DFT results

Compound; Space group; Functional; DOS near EF (about ±0.2 eV) [states/eV per atom]; Average vF [10⁵ m/s]
TiAl3-type InPd3; I4/mmm, #139; r2SCAN+rVV10; 0.385; 6.813